First-principles data

Crystal & Symmetry & Case & Functional & Remark & Result \\
\hline
ZnO & - & copper-on-zinc substitution adjacent to a magnesium-on-zinc substitution (CuZn–MgZn), charge +1, spin 1, about C1 symmetry, nucleus: O with 1 Cu at 1.89 Å and 3 Zn at 1.99 to 2.04 Å, 1.89 Å from the atom with the most spin & r2SCAN on HSE06 geometries & in a test radical the isotropic part was over 25% off the all-electron value & isotropic ¹⁷O hyperfine coupling a -14.3 MHz; axial ¹⁷O hyperfine coupling b (A∥ = a + 2b) -7.79 MHz \\
monoclinic ZrO2 & P21/c & niobium-on-zirconium substitution adjacent to an interstitial fluorine atom (Nb_Zr–F_i), charge +1, spin 1/2, about C1 symmetry, nucleus: Zr with 7 O at 2.05 to 2.28 Å, 3.03 Å from the atom with the most spin & DD-PBE0 on HSE06 geometries & a lower, rearranged state exists; the isotropic part is numerically unsure by about 3 MHz; the isotropic part lacks core polarization & isotropic ⁹¹Zr hyperfine coupling a 4.03 MHz \\